Computed values

unimolecular rate theory on ωB97M-V//PBE0-D3(BJ) predicts that gaseous MoH2(EtCp)2 (10 Pa mixed with 100 Pa of N2) (remark: this method missed its lab check on main-group rates; the fastest channel needs a change of spin, so may be far slower) has a log10 of the upper-bound overall first-order rate of one-step unimolecular decomposition in s⁻¹ at 100 °C of 2.9, a log10 of the upper-bound overall first-order rate of one-step unimolecular decomposition in s⁻¹ at 200 °C of 5.8, a log10 of the upper-bound overall first-order rate of one-step unimolecular decomposition in s⁻¹ at 300 °C of 6.7 and a log10 of the upper-bound overall first-order rate of one-step unimolecular decomposition in s⁻¹ at 400 °C of 6.8. ωB97M-V//ωB97X-D3(BJ) predicts that the gas-phase ion-pair formation e⁻ + Ir(MeCp)(cod) → Ir(cod)⁺ + MeCp⁻ + e⁻ (cod: 1,5-cyclooctadiene) (remark: not checked against measurements) has a thermochemical reaction threshold ΔE(0 K) of 9.30 eV. r²SCAN+rVV10 predicts that pseudomorphic silver on a single layer of WS2 (1 ML film) has a work function of 5.02 eV, a minimum interatomic distance between the first monolayer and substrate S of 2.78 Å, a Bader partial charge per atom in the first layer of 0.04 e, an abs(μ_spin) per atom (Hirshfeld, top layer) of 0.00 μB and a first moment of the top layer's d-projected DOS relative to EF of -3.65 eV. harmonic transition-state theory on rev-vdW-DF2 predicts that Al(N(CH3)2)Cl* → AlCl* + N(CH3)2* on the Al/Sc-terminated Al3Sc(111) surface (remark: this method missed its lab check on barriers) has a log₁₀ of the forward rate constant kf (s⁻¹) at 200 °C of 6.3, a log₁₀ of the forward rate constant kf (s⁻¹) at 300 °C of 7.6, a log₁₀ of the forward rate constant kf (s⁻¹) at 400 °C of 8.4 and a lg(k_rev/s⁻¹) at 300 °C, site-normalised, unit coverages of 10.5. harmonic transition-state theory on rev-vdW-DF2 predicts that the NiSi(010) surface step SiFI(ad) → SiF(ad) + I(ad) (Ni/Si-terminated, cell edges b < a < c) (remark: this method missed its lab check on barriers) has a log₁₀ of the forward rate constant kf (s⁻¹) at 200 °C of 10.5, a log₁₀ of the forward rate constant kf (s⁻¹) at 300 °C of 11.0, a log₁₀ of the forward rate constant kf (s⁻¹) at 400 °C of 11.2 and a lg(k_rev/s⁻¹) at 300 °C, site-normalised, unit coverages of 7.6. B2GP-PLYP-D3(BJ)//ωB97X-D3(BJ) predicts that the gas-phase dissociative electron attachment e⁻ + ZnEtBr → ZnBr + C2H5⁻ (remark: not checked against measurements) has a thermochemical reaction threshold ΔE(0 K) of 3.17 eV. r²SCAN on r²SCAN+rVV10 geometries gives the reaction Si-O + HF → Si-F + H-O of one molecule with one Si-O bond in B-doped silica glass with B/Si = 4/15 (simulated as Si30B8O72) (mean value for 3 representative bonds) (remark: the same calculation in r2SCAN+rVV10 missed its lab check on reaction energies; the glass is a bond-switching model) an energy change on reaction, starting from the free gas and the gas-free glass (negative when favoured) of 0.24 eV. DFT-r2SCAN predicts that O_i defect in amorphous Ga-Zn oxide, cation ratio Ga:Zn = 1:1 (at a site where it rests at charge 0 as a peroxide ion, with O bonded to Ga at 1.98 Å, Zn at 2.15 Å, and O bonded to Ga at 1.92 Å, Zn at 1.98 Å, Zn at 2.15 Å, Fermi level at the conduction band minimum, against ½O2) (remark: a learned potential made the glass; not checked against measurements, and a related check on crystals missed; one site in one model) has a charged-state formation energy (q = 0) of 0.87 eV and a charged-state formation energy (q = -2) of -1.27 eV.